Simulation summary

According to DD-PBE0 on HSE06 geometries, a vacancy of O next to a vacancy of O in monoclinic HfO2 (P21/c) (charge +1, spin 1/2, on the O site with 4 Hf at a mean 2.20 Å and the O site with 3 Hf at a mean 2.08 Å, about C1 symmetry, nucleus: O with 3 Hf at 2.05 to 2.10 Å, 3.64 Å from the atom with the most spin) has a Fermi contact hyperfine coupling a_iso of ¹⁷O of -7.29 MHz, an A_dip(¹⁷O) (A∥ = A_iso + 2A_dip) of -2.51 MHz, a ¹⁷O quadrupole coupling constant of 0.78 MHz and a Voronoi spin population of the atom of 0.035 electrons.
At the HSE06 level, chromium on the silicon site (Cr_Si) in alpha-quartz silica (charge -1, spin 3/2, about C2 symmetry, nucleus: O with 2 Si at 1.61 to 1.63 Å, 4.4 Å from the atom with the most spin, mean of 2 alike) shows a Fermi contact hyperfine coupling a_iso of ¹⁷O of -0.57 MHz, an A_dip(¹⁷O) (A∥ = A_iso + 2A_dip) of -0.20 MHz, a ¹⁷O quadrupole coupling constant of -4.99 MHz, a η_Q of 0.33, a Voronoi spin population of the atom of 0.002 electrons and a l = 1 component of the spin population in the atom's PAW sphere of 0.001 electrons.
According to r2SCAN on HSE06 geometries, As on Al's site in alpha-Al2O3 (R-3c) (charge +1, spin 1/2, about C3 symmetry, nucleus: O with 4 Al at 1.86 to 1.98 Å, 4.17 Å from the atom with the most spin, mean of 3 alike) (remark: this charge is never the stable one; in a test radical the isotropic part was over 25% off the all-electron value) has a Fermi contact hyperfine coupling a_iso of ¹⁷O of -4.98 MHz and an A_dip(¹⁷O) (A∥ = A_iso + 2A_dip) of -1.18 MHz.
According to HSE06, copper on the titanium site (Cu_Ti) in rutile titanium dioxide (charge +2, spin 5/2, about C1 symmetry, nucleus: O with 3 Ti at 1.91 to 2.03 Å, 3.51 Å from the atom with the most spin, mean of 2 alike) (remark: a lower, rearranged state exists) has a Fermi contact hyperfine coupling a_iso of ¹⁷O of -1.07 MHz, an A_dip(¹⁷O) (A∥ = A_iso + 2A_dip) of -0.91 MHz, a Voronoi spin population of the atom of 0.030 electrons, a s-orbital spin population in the atom's PAW sphere of 0.001 electrons and a l = 1 component of the spin population in the atom's PAW sphere of 0.029 electrons.